{"formula": "yttrium aluminum carbide (YAlC)", "sg": "Cmcm", "case": "free carriers (electrons)", "xc": "HSE06+SOC", "Seebeck coefficient S at T = 900 K and doping concentration 1e+18 cm⁻³ [uV/K]": -17, "Seebeck coefficient S at T = 900 K and doping concentration 1e+19 cm⁻³ [uV/K]": -17, "Seebeck coefficient S at T = 900 K and doping concentration 1e+20 cm⁻³ [uV/K]": -18, "Seebeck coefficient S at T = 900 K and doping concentration 1e+21 cm⁻³ [uV/K]": -17}
{"formula": "CdGaPS", "sg": "R3m", "case": "free carriers (electrons)", "xc": "HSE06+SOC", "Seebeck coefficient S at T = 900 K and doping concentration 1e+18 cm⁻³ [uV/K]": -390, "Seebeck coefficient S at T = 900 K and doping concentration 1e+19 cm⁻³ [uV/K]": -205, "Seebeck coefficient S at T = 900 K and doping concentration 1e+20 cm⁻³ [uV/K]": -98}
{"formula": "Tl4GeS4", "sg": "Cc", "case": "electrons", "xc": "r2SCAN+SOC", "Seebeck coefficient S at T = 900 K and doping concentration 1e+18 cm⁻³ [uV/K]": -712, "Seebeck coefficient S at T = 900 K and doping concentration 1e+19 cm⁻³ [uV/K]": -514, "Seebeck coefficient S at T = 900 K and doping concentration 1e+20 cm⁻³ [uV/K]": -318, "Seebeck coefficient S at T = 900 K and doping concentration 1e+21 cm⁻³ [uV/K]": -130}
{"formula": "CaCuS2SeY", "sg": "Cmcm", "case": "free carriers (electrons)", "xc": "r2SCAN+SOC", "Seebeck coefficient S at T = 900 K and doping concentration 1e+18 cm⁻³ [uV/K]": -631, "Seebeck coefficient S at T = 900 K and doping concentration 1e+19 cm⁻³ [uV/K]": -434, "Seebeck coefficient S at T = 900 K and doping concentration 1e+20 cm⁻³ [uV/K]": -240, "Seebeck coefficient S at T = 900 K and doping concentration 1e+21 cm⁻³ [uV/K]": -82}
{"formula": "silver magnesium gallium telluride (AgMg2GaTe4)", "sg": "I-42m", "case": "holes", "xc": "HSE06+SOC", "Seebeck coefficient S at T = 900 K and doping concentration 1e+18 cm⁻³ [uV/K]": 656, "Seebeck coefficient S at T = 900 K and doping concentration 1e+19 cm⁻³ [uV/K]": 459, "Seebeck coefficient S at T = 900 K and doping concentration 1e+20 cm⁻³ [uV/K]": 267, "Seebeck coefficient S at T = 900 K and doping concentration 1e+21 cm⁻³ [uV/K]": 105}
{"formula": "barium tin fluoride (Ba4SnF10)", "sg": "I4/m", "case": "free carriers (electrons)", "xc": "r2SCAN+SOC", "Seebeck coefficient S at T = 900 K and doping concentration 1e+18 cm⁻³ [uV/K]": -743, "Seebeck coefficient S at T = 900 K and doping concentration 1e+19 cm⁻³ [uV/K]": -544, "Seebeck coefficient S at T = 900 K and doping concentration 1e+20 cm⁻³ [uV/K]": -346, "Seebeck coefficient S at T = 900 K and doping concentration 1e+21 cm⁻³ [uV/K]": -146}
{"formula": "AgAlSTe", "sg": "I2_12_12_1", "case": "holes", "xc": "HSE06+SOC", "Seebeck coefficient S at T = 900 K and doping concentration 1e+18 cm⁻³ [uV/K]": 729, "Seebeck coefficient S at T = 900 K and doping concentration 1e+19 cm⁻³ [uV/K]": 532, "Seebeck coefficient S at T = 900 K and doping concentration 1e+20 cm⁻³ [uV/K]": 340, "Seebeck coefficient S at T = 900 K and doping concentration 1e+21 cm⁻³ [uV/K]": 167}
{"formula": "Mg2Ta2O7", "sg": "P-1", "case": "holes", "xc": "HSE06+SOC", "Seebeck coefficient S at T = 900 K and doping concentration 1e+18 cm⁻³ [uV/K]": 842, "Seebeck coefficient S at T = 900 K and doping concentration 1e+19 cm⁻³ [uV/K]": 644, "Seebeck coefficient S at T = 900 K and doping concentration 1e+20 cm⁻³ [uV/K]": 446, "Seebeck coefficient S at T = 900 K and doping concentration 1e+21 cm⁻³ [uV/K]": 252}
{"formula": "sodium gold arsenide (Na2AuAs)", "sg": "Cmcm", "case": "free carriers (electrons)", "xc": "r2SCAN+SOC", "remark": "The undoped crystal's own electrons and holes change the coefficient by 10 μV/K or more up to 10¹⁸ per cm³ at 600 K and up to 10¹⁹ at 900 K, and the second set's often at heavier doping and lower temperature too. Those values hang on the gap, and on giving electrons and holes the same relaxation time. r2SCAN usually makes a gap too narrow. HSE06 gives these bands a gap of 0.69 eV", "Seebeck coefficient S at T = 900 K and doping concentration 1e+18 cm⁻³ [uV/K]": -127, "Seebeck coefficient S at T = 900 K and doping concentration 1e+19 cm⁻³ [uV/K]": -244, "Seebeck coefficient S at T = 900 K and doping concentration 1e+20 cm⁻³ [uV/K]": -173}
{"formula": "strontium scandium indium sulfide (Sr2ScInS5)", "sg": "Cmc2_1", "case": "free carriers (electrons)", "xc": "HSE06+SOC", "Seebeck coefficient S at T = 900 K and doping concentration 1e+18 cm⁻³ [uV/K]": -605, "Seebeck coefficient S at T = 900 K and doping concentration 1e+19 cm⁻³ [uV/K]": -407, "Seebeck coefficient S at T = 900 K and doping concentration 1e+20 cm⁻³ [uV/K]": -218, "Seebeck coefficient S at T = 900 K and doping concentration 1e+21 cm⁻³ [uV/K]": -67}
{"formula": "PrAlO3", "sg": "Pm-3m", "case": "electrons", "xc": "r2SCAN+SOC", "Seebeck coefficient S at T = 900 K and doping concentration 1e+18 cm⁻³ [uV/K]": -584, "Seebeck coefficient S at T = 900 K and doping concentration 1e+19 cm⁻³ [uV/K]": -387, "Seebeck coefficient S at T = 900 K and doping concentration 1e+20 cm⁻³ [uV/K]": -199, "Seebeck coefficient S at T = 900 K and doping concentration 1e+21 cm⁻³ [uV/K]": -64}
{"formula": "Ag2GeHgS2Te2", "sg": "C2", "case": "holes", "xc": "r2SCAN+SOC", "remark": "The undoped crystal's own electrons and holes change the coefficient by 10 μV/K or more up to 10¹⁹ per cm³ at 600 K and up to 10²⁰ at 900 K, and the second set's often at heavier doping and lower temperature too. Those values, of which some even have their sign reversed, hang on the gap, and on giving electrons and holes the same relaxation time. r2SCAN usually makes a gap too narrow. HSE06 gives these bands a gap of 0.75 eV", "Seebeck coefficient S at T = 900 K and doping concentration 1e+18 cm⁻³ [uV/K]": -138, "Seebeck coefficient S at T = 900 K and doping concentration 1e+19 cm⁻³ [uV/K]": 94, "Seebeck coefficient S at T = 900 K and doping concentration 1e+20 cm⁻³ [uV/K]": 318, "Seebeck coefficient S at T = 900 K and doping concentration 1e+21 cm⁻³ [uV/K]": 152}
{"formula": "barium bismuth oxide (BaBi2O5)", "sg": "Cmcm", "case": "holes", "xc": "HSE06+SOC", "Seebeck coefficient S at T = 900 K and doping concentration 1e+18 cm⁻³ [uV/K]": -8, "Seebeck coefficient S at T = 900 K and doping concentration 1e+19 cm⁻³ [uV/K]": -3, "Seebeck coefficient S at T = 900 K and doping concentration 1e+20 cm⁻³ [uV/K]": 44, "Seebeck coefficient S at T = 900 K and doping concentration 1e+21 cm⁻³ [uV/K]": 106}
{"formula": "tantalum(V) oxide", "sg": "Pmmn", "case": "holes", "xc": "HSE06+SOC", "Seebeck coefficient S at T = 900 K and doping concentration 1e+18 cm⁻³ [uV/K]": 796, "Seebeck coefficient S at T = 900 K and doping concentration 1e+19 cm⁻³ [uV/K]": 598, "Seebeck coefficient S at T = 900 K and doping concentration 1e+20 cm⁻³ [uV/K]": 401, "Seebeck coefficient S at T = 900 K and doping concentration 1e+21 cm⁻³ [uV/K]": 210}
{"formula": "AsAuS", "sg": "Pca2_1", "case": "holes", "xc": "r2SCAN+SOC", "remark": "The undoped crystal's own electrons and holes change the coefficient by 10 μV/K or more up to 10¹⁸ per cm³ at 600 K and up to 10¹⁹ at 900 K, and the second set's often at heavier doping and lower temperature too. Those values hang on the gap, and on giving electrons and holes the same relaxation time. r2SCAN usually makes a gap too narrow. HSE06 gives these bands a gap of 0.84 eV", "Seebeck coefficient S at T = 900 K and doping concentration 1e+18 cm⁻³ [uV/K]": 35, "Seebeck coefficient S at T = 900 K and doping concentration 1e+19 cm⁻³ [uV/K]": 275, "Seebeck coefficient S at T = 900 K and doping concentration 1e+20 cm⁻³ [uV/K]": 289, "Seebeck coefficient S at T = 900 K and doping concentration 1e+21 cm⁻³ [uV/K]": 108}
{"formula": "Bi2IO4Sm", "sg": "P4/mmm", "case": "free carriers (electrons)", "xc": "r2SCAN+SOC", "Seebeck coefficient S at T = 900 K and doping concentration 1e+18 cm⁻³ [uV/K]": -478, "Seebeck coefficient S at T = 900 K and doping concentration 1e+19 cm⁻³ [uV/K]": -284, "Seebeck coefficient S at T = 900 K and doping concentration 1e+20 cm⁻³ [uV/K]": -114}